Calculated properties

Ar_i diffusion in zinc-blende GaP (F-43m) (path: the lowest for long-range travel, charge 0) was studied in GGA-PBEsol (remark: not checked against measurements), where its diffusion barrier equals 0.81 eV, its activation volume for migration (positive when the barrier increases with pressure) equals 2.7 Å³, its lowest slope of migration energy vs. tensile biaxial strain in the (001) plane among hop orientations equals -16 meV/%, its highest slope of migration energy vs. tensile biaxial strain in the (001) plane among hop orientations equals -15 meV/%, its min. dE_m/dε over orientations (uniaxial stress ∥ [110], tensile ε > 0) equals -57 meV/% and its maximum strain derivative of the migration barrier over orientations, uniaxial stress along [110] (tensile strain positive) equals 43 meV/%. Within GGA-PBEsol, Ca_i diffusion in θ-Al2O3 (path: the lowest for long-range travel along one line, charge +2) (remark: not checked against measurements) is found to have a diffusion barrier of 0.79 eV, an activation volume for migration (positive when the barrier increases with pressure) of 3.6 Å³, a strain derivative of the migration barrier for biaxial strain in the (001) plane (tensile positive) of -159 meV/% and a change in migration barrier per unit tensile strain, uniaxial stress along [100] of -126 meV/%.